According to ωB97M-V//ωB97X-D3(BJ), gaseous GaMe2(hmds) (name: (bis(trimethylsilyl)amido)dimethylgallium) has a root-mean-square radius of the excess electron's orbital at the optimized anion geometry of 2.2 Å.